Simulation summary

rhombohedral Bi2MgO6Ti [#148] was studied in MACE-MPA-0 (machine-learned potential), where its min. optical phonon freq. at Γ (imag. as negative) equals 74.05 cm⁻¹.